Computed values

Crystal & Symmetry & Case & Method & Result \\
\hline
Mo3ReS6Te2 & Cm & at 6 GPa & r2SCAN+D3(BJ) & distance from rhenium to the furthest atom in its first coordination sphere 2.372 Å; volume change -9.156 % \\
W2ReSSe5 & Cm & +1.5% biaxial strain in the (001) plane & r2SCAN+D3(BJ) & distance from rhenium to the furthest atom in its first coordination sphere 2.542 Å; out-of-plane strain normal to (001) -0.988 % \\
Re3Ru & Imm2 & -1.2% uniaxial strain along [001] & r2SCAN meta-GGA & distance from rhenium to the furthest atom in its first coordination sphere 2.756 Å; average lateral strain 0.331 % \\
orthorhombic Mo2ReS8V & Imm2, No. 44 & (010)-plane biaxial strain: -1.2% & r2SCAN+D3(BJ) & distance from rhenium to the furthest atom in its first coordination sphere 2.366 Å; out-of-plane strain normal to (010) 0.474 % \\
orthorhombic Mo2ReTe8V & Imm2, No. 44 & (010)-plane biaxial strain: +1% & r2SCAN+rVV10 & distance from rhenium to the furthest atom in its first coordination sphere 2.701 Å; out-of-plane strain normal to (010) -0.558 % \\